First-principles data

HSE06 predicts that InNi<sub>10</sub>Sn<sub>5</sub> (#71) has a calculated band gap of 0.00 eV.
PET-OMAD-S (machine-learned potential) gives ordered Ta<sub>0.75</sub>Nb<sub>0.25</sub>W<sub>2</sub> (#8) an aggregate shear-wave velocity V<sub>S</sub> of 2.276 km/s and an elastic Debye temperature θ<sub>D</sub> of 300.0 K.
LDA gives the (11-20) surface of InAl2PSb2 (P3m1) (6.4 Å film) an EA of 4.96 eV.
r2SCAN+rVV10 gives Cu<sub>2</sub>CoGeS<sub>4</sub> (copper cobalt germanium sulfide) (#121) (remark: not the ground state) a maximum spin magnetic moment on a single atom of 2.308 μB.
r2SCAN predicts that the (001) facet of AsIrTe (#14) (15.5 Å film) has a surface energy of 0.96 J/m².
OFR2 predicts that B<sub>2</sub>CrW (#109) has a D(E) averaged from about 0.2 eV below to about 0.2 eV above E<sub>F</sub> of 0.443 states/eV per atom.
PBEsol gives neutral interstitial boron (B<sub>i</sub>) in NOSc<sub>2</sub> (#166) (28-atom cell) a D(E) averaged from about 0.4 eV below to about 0.4 eV above E<sub>F</sub> of 0.210 states/eV per atom.
HISS predicts that the (110) facet of NbPt<sub>2</sub> (#71) (6.8 Å film) has a D(E) averaged from about 0.2 eV below to about 0.2 eV above E<sub>F</sub> of 0.415 states/eV per atom.